First-principles data

Calculations on InSn2ON3(0001) (No. 166) with r²SCAN (remark: may be polar) yield a γ_surf of 1.64 J/m^2.
Calculations on Pm-3m Ba3SnO(100) on Fm-3m LiBr(100) with r²SCAN+rVV10 yield a shortest film–substrate distance of 3.39 Å and a dipole potential step across the interface of 0.642 eV.
Calculations on ordered KBa0.5Ca0.5NbO4(11-20) (No. 164) with r²SCAN yield a γ_surf of 0.67 J/m^2.
Calculations on a Bi2Te3(0001)/Ag4SiO4(101) stack with r²SCAN+rVV10 with HSE06 band edges yield a VBM of Bi2Te3 relative to Ag4SiO4 of 0.197 eV and a CBM of Bi2Te3 relative to Ag4SiO4 of -1.34 eV.
Calculations on Pt(100) on Sm2O2S(01-11) with r²SCAN+rVV10 yield a shortest film–substrate distance of 2.10 Å and a dipole potential step across the interface of 1.95 eV.
With r²SCAN+rVV10, we obtain for Sm(0001) on cubic ZnS(110) a shortest film–substrate distance of 2.67 Å and a dipole potential step across the interface of -0.950 eV.
Calculations on AuI(001) on PbZrO3(001) with r²SCAN+rVV10 yield a separation work of 0.388 J/m^2, a shortest film–substrate distance of 3.09 Å and a dipole potential step across the interface of -0.0570 eV.
With r²SCAN+rVV10, we obtain for Fd-3m TiW(100) [bcc (100)] on F-43m GaN(100), fit 2 (remark: this method failed a lab check: work of separation) a separation work of 5.82 J/m^2.
Calculations on Pt3Te4(0001) on AlN(10-10) with r²SCAN+rVV10 (remark: this method failed a lab check: work of separation) yield a separation work of 0.667 J/m^2.
Calculations on I41/amd NbBO4(110) on C2/c SrAl4O7(100) with r²SCAN+rVV10 yield a separation work of 1.21 J/m^2, a shortest film–substrate distance of 1.74 Å and a dipole potential step across the interface of 1.44 eV.
Calculations on HfO2(001) [Pbca] on GeAsSe(001) with r²SCAN+rVV10 yield a separation work of 0.383 J/m^2, a shortest film–substrate distance of 2.71 Å and a dipole potential step across the interface of 1.28 eV.
Calculations on Rh(111) on CuBSe2(103) with r²SCAN+rVV10 (remark: this method failed a lab check: work of separation) yield a separation work of 2.07 J/m^2.
With r²SCAN+rVV10, we obtain for the Al(100)/ML MoTe2 junction an unrelaxed work of separation W_sep of 0.423 J/m^2, an interface distance d of 3.26 Å, a WF of the contact of 4.40 eV and a vacuum level (VL) shift due to the added sheet of -0.0356 eV.
With r²SCAN+rVV10 with HSE06 band edges, we obtain for a WSe2(0001)/RbBr(100) stack a VBM of WSe2 relative to RbBr of 1.39 eV and a CBM of WSe2 relative to RbBr of -2.56 eV.
Calculations on ThSiO4(100) on InSe(0001) [P6_3/mmc] with r²SCAN+rVV10 yield a separation work of 0.355 J/m^2, a shortest film–substrate distance of 3.04 Å and a dipole potential step across the interface of 0.340 eV.
With HSE06 + SOC, we obtain for the Hg0.6875Zn0.3125Te–Hg0.375Cd0.1875Mg0.4375Te heterointerface grown on CdTe(001) a CBM of Hg0.375Cd0.1875Mg0.4375Te relative to Hg0.6875Zn0.3125Te of 0.580 eV, a VBM of Hg0.6875Zn0.3125Te relative to Hg0.375Cd0.1875Mg0.4375Te of 0.452 eV, a theoretical band gap of Hg0.6875Zn0.3125Te of 0.176 eV and a theoretical band gap of Hg0.375Cd0.1875Mg0.4375Te of 1.21 eV.
With r²SCAN, we obtain for Sc3MgO (No. 194) a calculated density of 3.20 g cm⁻³, a decomposition energy ΔE_d (compound minus competing phases) of 8 meV per atom, a cohesive energy (E_coh) of 4.64 eV/atom and a DOS at E_F of 0.50 per eV per atom.
With r²SCAN+rVV10, we obtain for CuS2(100) on Li2Te(111) (remark: this method failed a lab check: work of separation) a separation work of 0.415 J/m^2.
Calculations on SrPtIn2 (Cmcm) with r²SCAN yield a total magnetic moment per atom of 0.00 μB/atom.
With PBEsol, we obtain for Fe5Co4Al (No. 123) (compare: mixture) a PBEsol equilibrium volume of 11.10 Å³/atom, an energy of formation ΔE_f (GGA-PBEsol) of -0.079 eV/atom and a maximum atomic moment m_max at the PBEsol level of 2.72 μB.
Calculations on Au(111) on Mg3Sb2(0001) with r²SCAN+rVV10 yield a shortest film–substrate distance of 2.63 Å and a dipole potential step across the interface of 1.64 eV.
With r²SCAN+rVV10 with HSE06 band edges, we obtain for a CaF2(110)/La2Zr2O7(110) stack a VBM of CaF2 relative to La2Zr2O7 of -2.39 eV and a CBM of CaF2 relative to La2Zr2O7 of 1.56 eV.
With r²SCAN+rVV10, we obtain for triclinic HfZrO4(101) [baddeleyite (-101)] on K2PdCl4(201) a separation work of 0.326 J/m^2, a shortest film–substrate distance of 2.59 Å and a dipole potential step across the interface of 0.443 eV.
With r²SCAN, we obtain for the Pt2Si/SiGe(001) interface an interfacial energy per unit area (γ_int) of 0.377 J/m^2.